r2SCAN+D4 gives the (010) surface plane of K2HgCl4 (C2/m, No. 12) (t_film = 10.4 Å) a valence band maximum below the vacuum level of 7.3 eV.

LDA+SOC predicts that the (100) surface of Ga5P3As2 (Imm2) (3.9 Å film) has a valence band maximum below the vacuum level of 5.7 eV.

PBEsol gives the (100) surface of K2NiF4-type Ca2SiO4 (I4/mmm) (3.6 Å film) a valence band maximum below the vacuum level of 4.5 eV.

PBEsol gives the (100) surface plane of ordered ZnS0.8Se0.2 (I-4m2, No. 119) (t_film = 7.7 Å) a valence band maximum below the vacuum level of 5.9 eV.